Computed values

| formula | space group | case | method | remark | result |
|---|---|---|---|---|---|
| HfTa | R-3m | - | DFT-PBE | - | density of states within about 0.4 eV of the Fermi level 1.607 states/eV per atom; energy relative to the Cmmm order 8.385 meV/atom |
| VTaGe4 | Pmc21 | - | DFT-PBE | - | density of states within about 0.4 eV of the Fermi level 0.575 states/eV per atom |
| SiSn | P3m1 | - | DFT-PBE | - | density of states within about 0.4 eV of the Fermi level 0.162 states/eV per atom |
| Nb4AlC3 MAX phase | - | - | rev-vdW-DF2 | - | density of states within about 0.4 eV of the Fermi level 0.292 states/eV per atom |
| RuTaO4 | P21/c | - | DFT-PBEsol | doubtful | density of states within about 0.4 eV of the Fermi level 0.535 states/eV per atom; spin polarisation near the Fermi level -30.94 % |
| TiNbS3Se | P3m1 | - | DFT (r2SCAN) | - | density of states within about 0.4 eV of the Fermi level 0.516 states/eV per atom |
| Li3Co4O4F3 | I4/mmm | +2% biaxial strain in the (001) plane | DFT-PBE | - | density of states within about 0.4 eV of the Fermi level 0.683 states/eV per atom; spin polarisation near the Fermi level -80.24 %; largest spin moment on one atom 2.603 μB; energy relative to the unstrained cell 3.514 meV/atom; mean in-plane stress, positive in tension 3.396 GPa |
| ZrTiCr2Fe2 | Amm2 | (010) in-plane biaxial strain of -3% | DFT-PBE | - | density of states within about 0.4 eV of the Fermi level 1.095 states/eV per atom; spin polarisation near the Fermi level -0.70 %; largest spin moment on one atom 0.857 μB; energy relative to the unstrained cell 20.85 meV/atom; mean in-plane stress, positive in tension -8.279 GPa |
| Hf2ZrVO8 | Cmmm | -3.6% biaxial strain parallel to (001), zero out-of-plane strain | DFT-PBEsol | - | density of states within about 0.4 eV of the Fermi level 0.304 states/eV per atom; spin polarisation near the Fermi level 97.34 %; largest spin moment on one atom 0.953 μB; energy relative to the unstrained cell 51.45 meV/atom; mean in-plane stress, positive in tension -20.64 GPa |
| TaW2Mo2C5 | P-6m2 | - | DFT-PBE | - | density of states within about 0.4 eV of the Fermi level 0.302 states/eV per atom |
| MnCuZnAl | P4mm | +3.38% shear strain between [100] and [001] | DFT-PBEsol | - | density of states within about 0.4 eV of the Fermi level 0.458 states/eV per atom; spin polarisation near the Fermi level -21.16 %; largest spin moment on one atom 2.734 μB |
| VW2MoS8 | P-6m2 | - | PBE+D3(BJ) | - | density of states within about 0.4 eV of the Fermi level 0.157 states/eV per atom; spin polarisation near the Fermi level -22.28 %; largest spin moment on one atom 0.727 μB |
| Nb4S5Se3 | P3m1 | +3% biaxial strain in the (0001) plane | PBE+D3(BJ) | doubtful | density of states within about 0.4 eV of the Fermi level 0.715 states/eV per atom |
| HfCrSb2 | P-3m1 | - | WC | - | density of states within about 0.4 eV of the Fermi level 0.563 states/eV per atom; largest spin moment on one atom 2.723 μB |
| W3Mo5N8 | P3m1 | +1.6% axial strain in the [0001] direction | DFT (r2SCAN) | - | density of states within about 0.4 eV of the Fermi level 0.358 states/eV per atom; energy relative to the unstrained cell 5.130 meV/atom; uniaxial stress, positive in tension 10.37 GPa |
| Zr3Ta5C8 | R-3m | -0.8% axial strain in the [0001] direction | DFT-PBE | - | density of states within about 0.4 eV of the Fermi level 0.278 states/eV per atom |